r2SCAN run on In-Ga-Zn oxide (amorphous, 1:3:6 metal atomic ratio), O atom (bonded to 1 Ga and 2 Zn at 1.83 to 1.92 Å), pristine, quenched model 4 (remark: such values missed their lab check; a learned potential made the glass) finished: quadrupole coupling C_Q of ¹⁷O = -4.46 MHz, field-gradient asymmetry η = 0.55
B3LYP-D4/C-PCM with 12 explicit outer waters run on aqueous [Ni(CH4N2O)(H2O)5]²⁺, octahedral, triplet, ligand bound by 1 carbonyl O; ligand, in any protonation state: urea (remark: a structure keeps a stray imaginary mode) finished: mean bond length from Ni to the ligand's carbonyl O = 2.102 Å, mean bond length from Ni to water = 2.107 Å, number of hydrogen bonds donated to the outer waters = 10, number of hydrogen bonds accepted from the outer waters = 6
r2SCAN+rVV10 run on Zn-doped polar orthorhombic Hf0.5Zr0.5O2 (Pca2₁) with Zn on 6.25% of cation sites and charge-compensating vacancies on 3.12% of O sites, 0 GPa, one Hf15Zr15Zn2O62 quasirandom supercell, spatially uniform +P to −P switching, tetragonal pathway finished: volume per cation site (at the transition state) = 33.28 Å³, computed band gap (at the transition state) = 4.25 eV
RPBE on rescaled rev-vdW-DF2 geometries run on interstitially dissolved F in the subsurface region of NiAl(110) terminated by Al and Ni, energetically most favourable site up to 2.15 Å into the slab, at 1.4 F atoms per square nanometre (remark: the same calculation in rev-vdW-DF2 missed its lab check on pure metals) finished: absorption energy (F taken from gaseous HF minus ½ H2, negative if exothermic) = 2.63 eV
r2SCAN run on amorphous InGaZnO4 (cooled at 3 K/ps), 13 non-hydroxyl O atoms (those within 4 Å of the defect) at interstitial H (charge +1; as a hydroxyl; nearest metals Zn at 2.4 Å, Zn at 2.5 Å, In at 2.7 Å, Ga at 2.7 Å and Zn at 2.8 Å) (remark: not checked against measurements; a learned potential made the glass; includes a lasting rearrangement of the glass; without the cell's charged background, about 0.2 eV higher per unit of positive charge) finished: mean initial-state O 1s binding-energy shift (relative to the same atoms without the defect) = 0.02 eV
LAK on r2SCAN geometries run on In-Ga-Zn oxide (amorphous, 3:1:1 metal atomic ratio), Ga atom (bonded to 5 O; 3.97 Å from the defect) at interstitial H (charge -1; as a hydroxyl; nearest metals Zn at 2.3 Å, Zn at 2.5 Å, In at 2.5 Å, In at 2.8 Å and Ga at 3.0 Å) (remark: such values missed their lab check; a learned potential made the glass; metals trap two of the electrons, and in HSE06 such forms are almost never as stable as charge +1; includes a lasting rearrangement of the glass) finished: quadrupole coupling C_Q of ⁷¹Ga = -17.5 MHz
transition-state theory on optB88-vdW//r2SCAN+rVV10 run on clean tungsten (110) surface, reaction C4H9* → C4H8 + H* at a full inhibitor layer of butanethiol (bound by BuSH → C4H9* + S* + ½ H2; 2.7 per nm²), simulation cell cross-section 1.48 nm² (remark: r2SCAN+rVV10 missed its lab check on layers' densities and losses; the loss may only thin the layer) finished: log10 of the net rate per site in s⁻¹, ignoring competing reactions (150 °C) = 6.2, log10 of the net rate per site in s⁻¹, ignoring competing reactions (250 °C) = 8.5, log10 of the net rate per site in s⁻¹, ignoring competing reactions (350 °C) = 10.0, log10 of the net rate per site in s⁻¹, ignoring competing reactions (450 °C) = 11.0
LDA on r2SCAN+rVV10 geometries run on orthorhombic (Pca2_1) Hf0.5Zr0.5O2(111) ferroelectric capacitor with Ru(0001) electrodes at zero bias, 6 cation planes thick, ordered alloy, hcp Ru strained to fit the film, abrupt single-domain model, polarization counted from cubic fluorite, with 1 O added for each outermost cation at its top interface (remark: not checked against measurements; such voltages were far off in lab checks, mostly with the wrong sign) finished: built-in voltage (top electron barrier minus bottom, at zero displacement field) = 0.55 V
harmonic transition-state theory on RPBE//rev-vdW-DF2 run on CH3CH(O)CH2NCH2_ad → CH3CH(O)CH2NCH_ad + H_ad on δ-Ni2Si (100) (Ni-terminated, axes b < a < c) finished: log10 of the forward rate constant in s⁻¹ (200 °C) = 6.7, log10 of the forward rate constant in s⁻¹ (300 °C) = 7.7, log10 of the forward rate constant in s⁻¹ (400 °C) = 8.4, log10 of the backward rate constant in s⁻¹ (300 °C, per site at unit coverages) = 9.4
PBEsol + defect scattering theory run on Au (Fm-3m), substitutional platinum (Pt_{Au}) (remark: spin-orbit coupling would change it) finished: residual resistivity in the dilute limit = 0.681 μΩ cm per at.%
r2SCAN run on In-Ga-Zn oxide (amorphous, 1:1:2 metal atomic ratio), O atom (bonded to 2 In, 1 Ga and 1 Zn; to 2 In and 1 Ga without the defect; 3.56 Å from the defect) at an O vacancy (charge 0; the missing O was bonded to 1 In, 1 Ga and 2 Zn; nearest metals Zn at 1.6 Å, Zn at 1.7 Å, In at 2.1 Å, Ga at 2.9 Å and Ga at 3.7 Å) (remark: such values missed their lab check; a learned potential made the glass; includes a lasting rearrangement of the glass) finished: quadrupole coupling C_Q of ¹⁷O = 4.02 MHz, field-gradient asymmetry η = 0.50
HSE06//r2SCAN+rVV10 run on a single B adatom on monolayer MoS2 (remark: the same calculation in r2SCAN+rVV10 missed its lab check on barriers; the adatom is metastable, as it's lower once it enters or rearranges the surface; it may sink or react before it hops) finished: hopping diffusion barrier in the easiest direction = 0.481 eV
a collision-limit estimate on CCSD(T)//PBE0-D3(BJ) with Lindemann falloff run on gas-phase reaction Zn(C2H5)(hfac) → Zn(C2H5) + hfac, hfac: hexafluoroacetylacetonate (remark: not checked against measurements) finished: log10 of an upper bound on the rate constant in s⁻¹ (300 °C, in 100 Pa of N2) = -20.1
optB88-vdW//rev-vdW-DF2 run on dissociation of adsorbed RuF into adsorbed Ru and F on Al-terminated RuAl(100) (remark: the same calculation in rev-vdW-DF2 missed its lab check; an earlier saddle may be higher; the top lies below the separated reactants or products) finished: activation barrier from the adsorbed reactant = -0.06 eV
r2SCAN run on NiSi (Pnma), Cu migration by the vacancy mechanism, on Ni's site, paired with a vacancy of Ni, axes b < a < c finished: Bader charge of Cu (at the transition state) = -0.57 e, magnetic moment of Cu (at the transition state) = 0.0 μB, relaxation volume (at the transition state) = 6.1 Å³, shortest Cu-Si distance (at the transition state) = 2.11 Å, shortest Cu-Ni distance (at the transition state) = 2.25 Å
HSE06 at r2SCAN's lattice run on alpha-Al2O3, complex of a gallium substitutional on aluminum and a carbon substitutional on aluminum (Ga_{Al}–C_{Al}), charge +1, C1 symmetry, local vibrational mode: the highest of 3 (remark: its lab check passed, but had no case like this) finished: harmonic wavenumber = 1450 cm-1